- Rh_2 on clean hexagonal La<sub>2</sub>O<sub>3</sub>(0001), most stable horizontal arrangement: r2SCAN+rVV10 shortest Rh-Rh distance in the cluster 2.33 Å, closest contact with a surface O atom 1.95 Å, cluster charge by Bader (QTAIM) partitioning -0.11 e, m<sub>s</sub> of the cluster (Hirshfeld, net) 1.9 Bohr magnetons, cluster–substrate binding energy excluding the relaxation of the detached cluster (positive = bound) 3.37 eV